* Si, Ga_Si–Pt_Si center, charge 0, spin 1/2, about Cs symmetry, nucleus: Si with 1 Pt at 2.33 Å and 3 Si at 2.35 to 2.39 Å, 2.33 Å from the atom with the most spin, mean of 2 alike: DD-PBE0 on HSE06 geometries net spin on the atom (in its Voronoi cell) 0.063 electrons
* monoclinic Ga2O3, point defect Co_Ga, on the Ga site with 6 O neighbours at a mean 2.00 Å, net spin 1 μB at charge +1 and 0 μB at charge 0: HISS (remark: the spin is unsure; such values missed their lab check) relaxation energy (charge +1, from the geometry of charge 0) 0.74 eV, Huang Rhys factor (charge +1, from the geometry of charge 0) 12, effective phonon energy (charge +1, along the +1/0 configuration coordinate) 54 meV, relaxation energy (charge 0, from the geometry of charge +1) 0.77 eV, Huang Rhys factor (charge 0, from the geometry of charge +1) 12, effective phonon energy (charge 0, along the +1/0 configuration coordinate) 56 meV
* free-standing HfO2 slab (parent phase: monoclinic P21/c, orientation: (001), cation layers: 6), 2×1 cell, bare, doped with 1 Ca for Hf and 1 O vacancy per 53 Å² cell, dopants in the middle layers: r2SCAN+rVV10 (remark: not checked against measurements) mean change on doping in the bond vectors of cation layer 1 (counted from the surface, mean of both faces) 0.04 Å, mean change on doping in the bond vectors of cation layer 2 (counted from the surface, mean of both faces) 0.08 Å, mean change on doping in the bond vectors of cation layer 3 (counted from the surface, mean of both faces) 0.28 Å
* baddeleyite-type HfO2, Al_Hf–W_Hf center, charge -2, spin 3/2, about C1 symmetry, nucleus: Hf with 7 O at 1.99 to 2.29 Å, 3.83 Å from the atom with the most spin: r2SCAN on HSE06 geometries (remark: hardly checked against measurements for such a metal; the isotropic part lacks core polarization) isotropic ¹⁷⁷Hf hyperfine coupling a 5.19 MHz, axial ¹⁷⁷Hf hyperfine coupling b (A∥ = a + 2b) -0.37 MHz